Calculated properties

Compound & Symmetry & System & Theory & Specific surface energy [J m⁻²] \\
\hline
La$_{5}$Ir$_{2}$O$_{12}$ & C2/m, #12 & (001) surface, terminated by a half-occupied layer of Ir over 2 O & r²SCAN & 0.77 \\